| formula | symmetry | case | functional | result |
|---|---|---|---|---|
| PbCd2SeTe2 | Imm2, no. 44 | - | r2SCAN meta-GGA | hole mass (harmonic mean over directions) 0.686 m_e |
| CdI2-type tin diselenide | - | -2.25% uniaxial strain along [0001], other dimensions held | MACE-MPA-0+D3(BJ) (machine-learned potential) | lowest optical phonon at the zone centre (negative if imaginary) 120.2 cm⁻¹ |
| GeSi2O6 | C222, no. 21 | +1.5% biaxial strain in the (001) plane | rigid-ion Morse (force field) | volume 15 Å³/atom |
| LiOH | P4/nmm | -1% biaxial strain in the (001) plane | r2SCAN+D3(BJ) | hole mass (harmonic mean over directions) 1.824 m_e; energy relative to the unstrained cell 0.768 meV/atom; mean in-plane stress, positive in tension -0.860 GPa |